Calculated properties

* [Cd(SO$_4$)(OH)(H$_2$O)$_3$]⁻ in aqueous solution, distorted trigonal bipyramidal, singlet, ligand bound by 1 sulfuryl O; ligand, in any protonation state: sulfate: B3LYP-D4/C-PCM with no outer waters bond length from Cd to the ligand's sulfuryl O 2.329 Å, bond length from Cd to hydroxide 2.120 Å, shortest bond length from Cd to water 2.325 Å, longest bond length from Cd to water 2.418 Å